Simulation summary

K2TaNbO6 in Fm-3m, Na substituting for K, 1 in 8 by HSE06@PBE => calculated widest DOS gap near the Fermi level E_F 3.800 eV, calculated energy of the lowest unoccupied state relative to the highest occupied state 3.800 eV [experimental value: undoped KTa0.5Nb0.5O3 (alloy): band gap = 3.6 eV]
AgInSn in P3m1, (11-20) surface, 3.5 Å film by DFT-LDA => E_vac − E_F 4.58 eV